We ran DFT-HSE06 on Mg2Zn4SSe2Te3 (Pm) (remark: doubtful: it includes the strain energy of another functional's geometry) and found that its energy of mixing from Zn6SSe2Te3 and Mg6SSe2Te3 in the Pm structure is 12.90 meV/atom.
We ran PBEsol+D3(BJ) on Mg3Zn3SSe2Te3 (Pm) (remark: doubtful: it includes the strain energy of another functional's geometry) and found that its energy of mixing from Zn6SSe2Te3 and Mg6SSe2Te3 in the Pm structure is 17.31 meV/atom.